{"formula": "wet-etch step in which aqueous H₂PO₄⁻ breaks the Ta-O bond of the Ta₂O₅ cluster model TaO(OH)₂-OTaO(OH)₂", "case": "with 3 extra explicit water molecules and 1 M etchant, route where the new group first attaches to the metal", "xc": "PBE0-D3(BJ)/SMD//B3LYP-D4", "remark": "this method missed its lab check; the change with temperature is unreliable; rough, as its top isn't a saddle; the metal has fewer neighbors than in many solids, so may react far more easily than its film; the metal may hold too few waters; ωB97M-V's barriers on metals are below measured ones; forms with a further bridge, which can be much lower, were left out", "log10 of the Eyring rate per bond in s⁻¹ (80 °C, 1 mol/L of etchant)": 5.6, "log10 of the Eyring rate per bond in s⁻¹ (160 °C, 1 mol/L of etchant)": 6.7}